Calculated properties

crystal & space group & system & functional & remark & result \\
\hline
PtPdSi & P4/nmm & neutral Pd vacancy, 24-atom cell, from the pure elements & optB88-vdW & doubtful: it includes the strain energy of another functional's geometry & formation energy 1.23 eV \\
monoclinic ordered Hf0.5Zr0.5VS4 & C2/m, No. 12 & 2D slab, 2-layer & PBEsol+DMFT & doubtful: the cells may differ in a second way, such as a distortion that only some of them made, so their differences needn't come from the stated change & theoretical band gap 0.00 eV \\